Calculated properties

At the r2SCAN level, Ca2Ir3PtSi4 (P-4m2) shows a states at the Fermi level per eV per atom of its element (Ca 3d) of 0.46, a states at the Fermi level per eV per atom of its element (Ir 5d) of 0.57, a states at the Fermi level per eV per atom of its element (Pt 5d) of 0.26 and a states at the Fermi level per eV per atom of its element (Si 3p) of 0.49.
According to r2SCAN, Y2MgRh3 (P-3m1) has a states at the Fermi level per eV per atom of its element (Y 4d) of 0.31 and a states at the Fermi level per eV per atom of its element (Rh 4d) of 0.20.